DFT results

r2SCAN meta-GGA run on monoclinic La4Pd2Sn5 (space group C2/m) finished: elastic tensor component C11 = 103 GPa, elastic tensor component C12 = 39.2 GPa, elastic tensor component C13 = 45.7 GPa, elastic tensor component C22 = 112 GPa, elastic tensor component C23 = 59.7 GPa, elastic tensor component C33 = 111 GPa
r2SCAN meta-GGA run on tetragonal KRaBiTeO6 (space group P4/nmm) finished: n(Te 5s) per atom summed over filled states = 0.7, occupied Te 5s band centre relative to the VBM = -9.61 eV, n(Te 5p) per atom summed over filled states = 1.3, occupied Te 5p band centre relative to the VBM = -5.41 eV, n(O 2p) per atom summed over filled states = 5.1, occupied O 2p band centre relative to the VBM = -2.36 eV
r2SCAN meta-GGA run on monoclinic Sc2Pt3Cu4 (space group C2/m) finished: 450 nm reflectance = 52 %, 550 nm reflectance = 46 %, 633 nm reflectance = 46 %, 650 nm reflectance = 46 %
r2SCAN meta-GGA run on orthorhombic NbW6Mo5 (space group Immm) finished: unscreened plasma energy of the conduction electrons = 6.43 eV, minimum unscreened plasma energy over polarizations = 6.12 eV, lowest plasmon energy = 12.42 eV, solar absorptivity of the opaque material = 36 %, daylight transmittance of a 10 nm film = 17 %, bandwidth of hyperbolic dispersion = 0.00 eV